[r2SCAN meta-GGA] Cs2AgCl7 (C2/m): lattice constant a = 13.05 Å, lattice constant b = 7.695 Å, lattice constant c = 7.699 Å
[r2SCAN meta-GGA] CsAg₃Se₂ (cesium silver selenide) (C2/m, #12), (100)-oriented surface, 22.8 Å thick layer: surface energy = 0.45 J/m²
[r2SCAN meta-GGA] LaFeIrSi2 (I-4m2), (100) surface, 8.1 Å film: mean distance to the nearest neighbour = 2.472 Å, distance between the film's outermost nuclei = 6.482 Å, shortest distance between two atoms = 2.323 Å
[WC] intermetallic Ca₄Mg (P-42₁c, #114) (remark: doubtful: it includes the strain energy of another functional's geometry): formation energy = 0.07 eV per atom
[MS-PBEl] HfNb₂P (hafnium niobium phosphide) (Cmcm, #63): density of states within about 0.4 eV of the Fermi level = 0.494 states/eV per atom
[HISS] Gd₂SCl₄ (C2/c, #15), (001)-oriented surface, 10.3 Å thick layer: electron affinity = 3.90 eV
[r²SCAN+D4] Cd₆S₅Se (R3, #146), point defect In_Cd (site 1 of 4), 1/12 substitution (remark: doubtful): substitution energy = 1.15 eV
[r2SCAN meta-GGA] SrCo₂GeP (I4mm, #107): lattice constant a = 3.772 Å, lattice constant c = 12.04 Å
[r2SCAN meta-GGA] Sc3SnO (Pm-3m), neutral Sn vacancy, 35-atom cell, from the pure elements: formation energy = 3.03 eV
[HISS] KSnF3 (R-3), (10-11) surface, 5.3 Å film: calculated smallest direct gap = 5.299 eV
[r2SCAN meta-GGA] Y3IrNi2Al3 (P31m), neutral Al vacancy, 27-atom cell, from the pure elements: formation energy = 2.15 eV
[DFT (PBEsol)] intermetallic WCr₄ (I4/m, #87), (110)-oriented surface, 4.6 Å thick layer: work function = 4.00 eV
[r2SCAN meta-GGA] In₂AlNAs₂ (P3m1, #156), (11-20)-oriented surface, 5.9 Å thick layer: mean distance to the nearest neighbour = 2.282 Å, distance between the film's outermost nuclei = 4.890 Å, shortest distance between two atoms = 2.078 Å
[WC] Li₃SbO₄ (P2/c, #13): calculated widest gap near the Fermi level = 3.224 eV, calculated gap between filled and empty levels = 3.224 eV
[CHGNet 0.3.0 (machine-learned potential)] intermetallic NiFe (P4/nmm, #129), (100)-oriented surface, 4.9 Å thick layer: surface energy = 1.85 J/m²
[DFT-LDA] ScZr2Co (Pnma), (100) surface, 6.2 Å film: work function = 3.73 eV
[HSE06 hybrid DFT] ordered Cd₀.₅Hg₀.₅S₀.₂₅Se₀.₇₅ (Pm, #6), neutral point defect Vac_Hg (next to 4 Se), vs. pure elements, 32 atoms/cell (remark: doubtful: it includes the strain energy of another functional's geometry): formation energy = 3.25 eV
[r2SCAN meta-GGA] ordered Rb₀.₅K₀.₅BiO₂ (C2, #5), (100)-oriented surface, 6.5 Å thick layer: electron affinity = 2.19 eV
[mBEEF] Ca2Cu4GaSi3 (P-4m2), neutral Cu vacancy (site 3 of 3), 30-atom cell: density of states within about 0.4 eV of the Fermi level = 0.377 states/eV per atom
[r2SCAN meta-GGA] BaRh₂B₂ (barium rhodium boride) (I4/mmm, #139), neutral point defect Hᵢ, vs. pure elements, 25 atoms/cell: formation energy = -0.54 eV
[rMS-RPBEl] ordered InAs₀.₄Sb₀.₆ (Imm2, #44) (remark: doubtful: it includes the strain energy of another functional's geometry): formation energy = -0.15 eV per atom
[DFT (PBEsol)] Sc4TiN4 (I4/m): density of states within about 0.4 eV of the Fermi level = 0.403 states/eV per atom
[r2SCAN meta-GGA] Cd₃ZnHg₂O₆ (cadmium zinc mercury oxide) (C2/m, #12): volume = 14.5 Å³ per atom
[HSE06 hybrid DFT] ordered Al₁.₅Ga₀.₅Se₃ (Cm, #8): volume = 28.0 Å³ per atom
[DFT (PBEsol)] Hf₂V₂C₃ (hafnium vanadium carbide) (C2/m, #12), (001)-oriented surface, 5.0 Å thick layer: work function = 3.99 eV
[TM] intermetallic Zr₃In₂Al (P4/mmm, #123): volume = 20.7 Å³ per atom
[PET-OMat-S (machine-learned potential)] intermetallic Ag₁₂AlGa₅ (P-62m, #189): elastic Debye temperature = 232.6 K
[r²SCAN-L] MgNi6As2P2 (Amm2): calculated band gap = 0.00 eV
[r²SCAN+SOC] Sr₂MgPd₄Si₃ (strontium magnesium palladium silicide) (P-4m2, #115), neutral point defect Mg_Si (5-fold site), periodic cell with 40 atoms: density of states within about 0.4 eV of the Fermi level = 0.466 states/eV per atom
[BEEF-vdW] intermetallic Sr₆Rh₂Ag (P-31m, #162): density of states within about 0.2 eV of the Fermi level = 0.593 states/eV per atom
[DFT (PBEsol)] Cd₅HgSe₆ (cadmium mercury selenide) (P31m, #157): lattice constant a = 7.471 Å, lattice constant c = 7.046 Å
[MACE-MPA-0+D3(BJ) (machine-learned potential)] VNCl4 (P-1), neutral N vacancy, 36-atom cell, from the pure elements: formation energy = -1.15 eV